{"formula": "zircon-type ZrSiO4", "case": "Mn interstitial defect, chemical potentials referenced to the elemental phases", "xc": "r2SCAN with HSE06 band edges", "remark": "a lower state may be missing; not checked against measurements", "E_form (EF at midgap) [eV]": 2.00, "favoured charge state with the Fermi energy at the middle of the band gap [e]": 2}
{"formula": "α-cristobalite SiO2(101) with a single-silanol surface concentration of 4.9 × 10¹⁴ cm⁻²", "case": "reaction O-Al(NMe2)2* + NH3 → O-Al(NH2)(NMe2)* + HNMe2 (co-reactant's ligand exchange; following O-H* + Al(NMe2)3 → O-Al(NMe2)2* + HNMe2; the grafted Al is bonded to one O and one OH of the surface), computational cell spanning 1.63 nm^2", "xc": "r2SCAN+rVV10", "remark": "the saddle covers only a later part of the step", "ZPE correction to the activation energy relative to the adsorbed state [eV]": -0.09, "zero-point vibrational energy (ZPVE) correction to the transition state energy with respect to the isolated reactants [eV]": 0.05}
{"formula": "amorphous In-Ga-Zn oxide (In:Ga:Zn = 2:1:3)", "case": "O vacancy with one H 3.0 Å away (charge 0; as H on metal; the missing O was bonded to 2 In and 2 Zn; the metals nearest to the vacant site are In at 1.8 Å, Zn at 2.1 Å, Zn at 2.1 Å, Zn at 2.5 Å and Zn at 3.4 Å)", "xc": "r²SCAN", "remark": "not checked against measurements; a learned potential made the glass; the structure isn't a minimum in HSE06; this form is never the stable one in HSE06", "root-mean-square width of the entire electron spin resonance spectrum arising from indium, gallium and hydrogen hyperfine interactions [mT]": 311.4, "square root of the second central moment of the full EPR spectrum due to In, Ga and H hyperfine interactions without the nucleus contributing most [mT]": 11.2, "spin-density participation ratio normalised to a cell of about 160 atoms": 0.058}
{"formula": "reaction intermediate for cleavage of the Ge–O bond in GeH(SiH3)2-OH (SiGe cluster model) by H3PO4 in aqueous solution", "case": "3 further explicit waters, etchant at 1 mol/L, associative path; at this point: adduct", "xc": "B3LYP-D4/C-PCM", "d(Ge–O) for the bond to the leaving group [Å]": 2.533}
{"formula": "adsorbed HCHO on the rhodium (111) surface already bearing 1.9 methylcyclopentadienyl groups per square nanometer", "case": "periodic surface cell of 1.57 square nanometres", "xc": "rev-vdW-DF2", "Bader charge on the adsorbate (net) [e]": -0.51, "adsorption-induced work function shift Δφ [eV]": 0.01, "upper end of the adsorbate's harmonic vibrational spectrum [cm^-1]": 2929}
{"formula": "the reaction MoO2Cl2* + B* → MoO2Cl* + BCl* on Mo(321) precovered with 16.2 B per nm²", "case": "1.11 nm² cell", "xc": "harmonic transition-state theory on optB88-vdW//rev-vdW-DF2", "remark": "the same calculation in rev-vdW-DF2 missed its lab check on clean surfaces' barriers; it may split as it lands; the barrier may be far too high, as the path may not begin at the reactant's lowest pose; the surface itself rearranges; the layer rearranges into a higher form than its reference, and a lower one may exist; the search may have missed a lower arrangement of the layer; may be too fast, as any rise to the separated fragments isn't counted", "lg(kf/s⁻¹) at 200 °C, site-normalised, unit coverages": -1.9, "lg(kf/s⁻¹) at 300 °C, site-normalised, unit coverages": 0.7, "lg(kf/s⁻¹) at 400 °C, site-normalised, unit coverages": 2.5}
{"formula": "diffusion of the pair of substitutional Mn and a vacancy on Al sites along the Σ3 (112)[1-10] symmetric tilt grain boundary in L12 Al3Sc", "xc": "RPBE", "remark": "not checked against measurements", "defect formation energy at the boundary minus that of the same defect in bulk Al3Sc [eV]": -0.38}
{"formula": "amorphous In-Ga-Zn oxide (In:Ga:Zn = 1:1:4)", "case": "O atom (bonded to 2 In and 2 Zn at 1.97 to 2.27 Å), defect-free, quenched sample 6", "xc": "r2SCAN with semicore states", "remark": "such values missed their lab check; a learned potential made the glass", "¹⁷O C_Q [MHz]": -2.25}
{"formula": "HF2⁻-induced splitting of SiF3-OSiH3 (SiO2 model cluster) at its Si–O bond under aqueous conditions", "case": "with 1 more explicit water and 1 M etchant, adduct-forming associative path", "xc": "B3LYP-D4/C-PCM", "remark": "this method missed its lab check; with so few waters the barrier may be far off", "Gibbs free energy increase at 25 °C between the two points that define the ωB97M-V barrier [kJ mol⁻¹]": 38.4}
{"formula": "hydroxylated monoclinic HfO2(-111), with 2.3 terminal OH and 2.3 bridging OH per nm²", "case": "C atom (in C4H10O3P; bonded to 2 H and 2 C; one of 2 alike) of reacted BuPO3H2 (split into C4H10O3P (on Hf) and H (on O)), coverage 0.76 per nm²", "xc": "HSE06 ΔSCF on r2SCAN+rVV10 geometries", "remark": "not checked against measurements; other products may be lower", "core-level C 1s binding-energy shift (relative to C bonded to 2 H and 2 C in gaseous BuPO3H2, a mean over 2 such atoms) [eV]": -0.26}
{"formula": "O interstitial in low-density amorphous InGaZnO4 (5.53 g/cm³)", "case": "site hosting a peroxide anion at net defect charge 0, cation–O distances 1.87 Å (Ga) and 1.95 Å (Zn) for one atom, 1.96 and 2.19 Å (both Zn) for the other", "xc": "r²SCAN", "remark": "a learned potential made the glass; not checked against measurements, and a related check on crystals missed; a single hole may be bound too weakly; one site in one model; includes a lasting rearrangement of the glass; the holes would rather be in the valence band", "(0/-) thermodynamic transition level below the conduction band edge [eV]": 1.79, "(0/-) thermodynamic transition level above the valence band edge [eV]": -0.29}
{"formula": "β-Si3N4(0001) surface terminated with 6.0 NH2 and 6.0 NH per nm²", "case": "band of the C-H stretch of CH2 bonded to two C (the lower in wavenumber of 2 such; one mode per cell) at the reacting site after the step Ru(chd)(CO)3 → Ru(chd)(CO)2* + CO (chd = 1,3-cyclohexadiene), slab model with a cell area of 1.5 nm²", "xc": "rev-vdW-DF2", "remark": "such values missed their lab check in r2SCAN+rVV10; the product may have lower forms", "band position (harmonic approximation) [cm^-1]": 2869}
{"formula": "the reaction SiCl4* → SiCl3* + Cl* on Si-terminated CoSi2(111) precovered with 3.6 CO per nm²", "case": "1.12 nm² cell", "xc": "harmonic transition-state theory on RPBE//rev-vdW-DF2", "remark": "may be too fast, as any rise to the separated fragments isn't counted; the reactant is unbound in this method, so this means little", "lg(k_fwd/s⁻¹) at 200 °C": -5.1, "lg(k_fwd/s⁻¹) at 300 °C": -2.0, "lg(k_fwd/s⁻¹) at 400 °C": 0.1}
{"formula": "ZrSi2", "sg": "Cmcm", "case": "In on Zr's site", "xc": "RPBE on r2SCAN geometries", "remark": "not checked against measurements", "defect formation energy of dissolved In, chemical potentials fixed by bulk In and bulk Zr [eV]": 4.98}
{"formula": "HfN", "sg": "Fm-3m", "case": "in tension along [110], other stresses relaxed", "xc": "r²SCAN", "remark": "past the first instability in r2SCAN", "bond distance r_Hf–N (bond with the largest elongation, ε_tensile = 35%) [Å]": 2.632, "bond distance r_Hf–N (bond with the largest elongation, ε_tensile = 37.5%) [Å]": 2.666, "bond distance r_Hf–N (bond with the largest elongation, ε_tensile = 40%) [Å]": 2.702, "bond distance r_Hf–N (bond with the largest elongation, ε_tensile = 42.5%) [Å]": 2.737, "bond distance r_Hf–N (bond with the largest elongation, ε_tensile = 45%) [Å]": 2.774}
{"formula": "WSe2 (monolayer)", "case": "etch step O3(g) → O (on 1 Se) + O2 (near the surface, with no covalent bond to it) (O3 breaking its O-O bond), in-plane supercell area: 1.51 nm2", "xc": "RPBE//r2SCAN+rVV10", "remark": "not checked against measurements", "pre-reaction adsorption energy, negative for a bound state [eV]": 0.04}
{"formula": "baddeleyite (ZrO2)", "case": "Sr-N pair (Sr_Zr–N_O), charge +3, at a 3-fold site of O, C1 symmetry, local vibrational mode: the 2nd highest of 2, an asymmetric O-N-O stretch", "xc": "PBEsol at r2SCAN's lattice", "remark": "its lab check passed, but had no case like this", "harmonic wavenumber ν̃ [cm^-1]": 1188}
{"formula": "reaction 5 Ti(N(CH3)2)4(g) + 3 SiH4(g) → Ti5Si3(s) + 20 CH3NCH2(g) + 16 H2(g)", "xc": "rev-vdW-DF2", "remark": "this method missed its lab check, putting depositions too far uphill", "ZPE-uncorrected reaction energy (electronic energies only) [eV]": 26.29, "free energy change of the reaction at 200 °C, 1 bar of each gas [eV]": 4.45, "free energy change of the reaction at 300 °C, 1 bar of each gas [eV]": 0.64, "free energy change of the reaction at 400 °C, 1 bar of each gas [eV]": -3.21}
{"formula": "amorphous In-Zn oxide (In:Zn = 5:1)", "case": "O atom (bonded to 4 In; 2.81 Å from the defect) at interstitial H (charge +1; as a hydroxyl; nearest metals Zn at 2.5 Å, Zn at 2.5 Å, In at 2.7 Å, In at 2.7 Å and In at 2.8 Å)", "xc": "r²SCAN", "remark": "not checked against measurements; a learned potential made the glass; without the cell's charged background, about 0.2 eV higher per unit of positive charge; with the core hole its sign may differ", "initial-state ΔBE(O 1s) vs. the O mean in the defect-free film [eV]": 0.09, "initial-state O 1s core-level binding energy shift relative to the same atom in the defect-free structure [eV]": -0.18}
{"formula": "Pt on S's site in free-standing monolayer 1T-HfS2", "xc": "HSE06", "remark": "a hybrid suits the metal reservoir poorly; not checked against measurements", "neutral defect formation energy, μ_Pt from fcc Pt, μ_S from α-S [eV]": 2.23}
{"formula": "gaseous Ni(C2H4)(CO)2", "case": "name: dicarbonyl(ethylene)nickel", "xc": "G0W0@ωB97X-D3(BJ)//ωB97X-D3(BJ)", "remark": "not checked against measurements", "binding energy of occupied level 1, counted from the highest, with levels of like energy grouped [eV]": 8.2, "binding energy of occupied level 2, counted from the highest, with levels of like energy grouped [eV]": 8.3, "binding energy of occupied level 3, counted from the highest, with levels of like energy grouped [eV]": 8.3, "binding energy of occupied level 4, counted from the highest, with levels of like energy grouped [eV]": 8.4, "binding energy of occupied level 5, counted from the highest, with levels of like energy grouped [eV]": 8.5, "binding energy of occupied level 6, counted from the highest, with levels of like energy grouped [eV]": 10.8}
{"formula": "CH3O(ads) on Ni2Al3(10-11) with Al termination", "xc": "rev-vdW-DF2", "remark": "this method missed its lab check", "ΔE_form with CH4, H2O and H2 gases as the energy reference [eV]": -0.81}
{"formula": "HfZrO4 (hafnium zirconium oxide)", "sg": "Pc", "case": "Sc-Sc pair (Sc_Hf–Sc_Hf), polar orthorhombic phase, Hf and Zr in alternate (001) planes, charge -1, spin 1/2, about C1 symmetry, nucleus: Sc with 7 O at 2.06 to 2.30 Å, part of the defect, 2.25 Å from the atom with the most spin", "xc": "DD-PBE0 on HSE06 geometries", "remark": "transition-metal guests' couplings missed their lab check; this charge is never the stable one", "scandium-45 isotropic hyperfine constant [MHz]": -10.8, "b(⁴⁵Sc) (where A∥ = a + 2b) [MHz]": 0.50}
{"formula": "hydrogen interstitial (H_i) in a-In-Sn-Zn-O with In:Sn:Zn = 1:1:1", "case": "+1 charge state, OH with O bonded to Sn (2.10 Å) and Zn×2 (2.12/2.22 Å), d(H···O) = 1.75 Å to the next O", "xc": "r²SCAN", "remark": "a learned potential made the glass; this method's wavenumbers just missed their lab check", "O-H stretching frequency in the harmonic approximation [cm^-1]": 3177, "O–H distance [Å]": 0.994, "QTAIM charge of H [e]": 0.62}
{"formula": "amorphous In-Ga-Zn oxide (In:Ga:Zn = 1:3:2)", "case": "O atom (bonded to 3 Ga; 3.05 Å from the defect) at an O vacancy with one H 2.2 Å away (charge -1; as H on metal; the missing O was bonded to 3 Ga; the metals nearest to the vacant site are Ga at 1.6 Å, Ga at 1.6 Å, Ga at 2.5 Å, Ga at 3.2 Å and Ga at 3.3 Å)", "xc": "r²SCAN", "remark": "not checked against measurements; a learned potential made the glass; metals trap two of the electrons, and in HSE06 such forms are almost never as stable as charge +1; without the cell's charged background, about 0.2 eV higher per unit of positive charge; with the core hole its sign may differ", "initial-state ΔBE(O 1s) vs. the O mean in the defect-free film [eV]": 0.39, "initial-state O 1s core-level binding energy shift relative to the same atom in the defect-free structure [eV]": -0.34}
{"formula": "transition state for diffusion of N into the Si-terminated hexagonal MoSi2(10-11) surface", "case": "N loading 5.6 atoms/nm² (4 per cell), one atom—the most weakly bound—between its preferred sites ≤ 2.15 Å and 2.15–4.3 Å deep, rest of the layer on the surface", "xc": "rev-vdW-DF2", "remark": "the layer reconstructs the surface, and other reconstructions may be lower", "ν⊥(N) (lower of two modes perpendicular to the path, fixed host) [cm^-1]": 570, "larger of the two nitrogen normal-mode frequencies transverse to the reaction path with the host immobilized [cm^-1]": 722}
{"formula": "wurtzite ZnO", "sg": "P63mc", "case": "N on O's site next to interstitial H, net spin 1 μB at charge +3 and 0 μB at charge +2", "xc": "HISS", "remark": "one charge is never the lowest (negative U); the pair isn't bound at some charges; such barriers missed their lab check, and real ones can be far lower", "Marcus activation energy for electron capture by the defect in charge state +3 [eV]": 0.32, "classical barrier for hole capture at charge state +2 (configuration-coordinate diagram) [eV]": 0.08, "Eb (Marcus), hole capture, q = +2 [eV]": 0.08}
{"formula": "orthorhombic RhSi (rhodium silicide)", "sg": "Pnma", "case": "atomic site-swapping disorder, long-range atomic order 0.50, ordered limit 1, random limit 0", "xc": "r2SCAN on PBEsol geometries", "remark": "the lattice partly rebuilt itself on relaxing; a cell changed shape, which a film might not allow; not fully relaxed", "density of states at the Fermi level [states/(eV atom)]": 0.35, "per-atom energy increase over the pristine crystal [eV/atom]": 0.286}
{"formula": "diffusion of O toward the bulk at the Si/Ti-terminated TiSi(210) surface", "case": "axes b < c < a, 1.0 O atoms/nm², from its most stable site on the surface to that up to 2.15 Å deep", "xc": "BEEF-vdW + harmonic transition-state theory on rescaled rev-vdW-DF2 geometries and vibrations", "remark": "not checked against measurements", "log₁₀ rate constant (s⁻¹) at 200 °C": -9.7, "log₁₀ rate constant (s⁻¹) at 300 °C": -5.8, "log₁₀ rate constant (s⁻¹) at 400 °C": -3.1}
{"formula": "cubic Ta", "sg": "Im-3m", "case": "kink in the [1-11]-directed step bounding the (110) terrace, averaged over tantalum atoms having 12 neighbors within a 3.41 Å radius, from high-index (11 7 -2) without reconstruction, 7.6 Å between kinks, terraces of width 9.0 Å", "xc": "PBEsol", "displacement Δz from the ideal bulk site along the outward normal of the vicinal surface [Å]": 0.04, "mean signed deviation of bond lengths from their bulk values [%]": -0.2, "centre of gravity of the occupied d states referenced to the Fermi energy [eV]": -1.69}
{"formula": "vapor-phase conversion of InF3 and Ga(CH3)3 into In(CH3)F2 and Ga(CH3)2F by exchange of ligands", "xc": "ωB97M-V//ωB97X-D3(BJ)", "remark": "not checked against measurements", "reaction enthalpy ΔHr (298 K) [kJ mol⁻¹]": -97.7, "Gibbs free energy of the products relative to the reactants at 100 °C and 1 bar [kJ mol⁻¹]": -105.0, "Gibbs free energy of the products relative to the reactants at 200 °C and 1 bar [kJ mol⁻¹]": -106.8, "Gibbs free energy of the products relative to the reactants at 300 °C and 1 bar [kJ mol⁻¹]": -108.6, "Gibbs free energy of the products relative to the reactants at 400 °C and 1 bar [kJ mol⁻¹]": -110.4}
{"formula": "aqueous cleavage of the Sn-O bond of Sn(OH)3-OIn(OH)2(H2O) (a cluster model of an oxide of In, Ga, Zn or Sn, such as IGZO or ITO) by F⁻", "case": "with 3 extra explicit water molecules and 1 M etchant, route where the new group first attaches to the metal", "xc": "r2SCAN-D4/SMD//B3LYP-D4", "remark": "this method missed its lab check; the metal has fewer neighbors than in many solids, so may react far more easily than its film; the metal may hold too few waters; ωB97M-V's barriers on metals are below measured ones; forms with a further bridge, which can be much lower, were left out", "Gibbs energy of activation at 25 °C taken as the largest increase from the reactants or any preceding minimum [kJ mol⁻¹]": 54.4, "log10(k_Eyring/s⁻¹) per bond at 25 °C with 1 mol/L etchant": 3.3}